Simulation summary

With HSE06 ΔSCF on r2SCAN+rVV10 geometries, we obtain for a C atom (bonded to 3 H and Si; C-Si 1.86 Å) of intact adsorbed SiMe3(NMe2) on uncovered (111) face of In₂O₃ in its bixbyite form (coverage = 0.56/nm2) (remark: not checked against measurements) a C 1s core-level shift relative to C bonded to 3 H and one Si in gas-phase SiMe3(NMe2) of -0.53 eV.